Computed values

Compound	Case	Method	Remark	Isotropic component of the ¹⁷⁷Hf hyperfine tensor [MHz]	Axial part (A∥ − A_iso)/2 of the ¹⁷⁷Hf hyperfine tensor [MHz]
m-hafnium(IV) oxide	scandium-nitrogen pair (Sc_Hf–N_O), charge +1, spin 1/2, on the O site with 3 Hf at a mean 2.08 Å, about C1 symmetry, nucleus: Hf with 7 O at 2.03 to 2.25 Å, 3.09 Å from the atom with the most spin	PBEsol on HSE06 geometries	the isotropic part lacks core polarization	28.7	2.97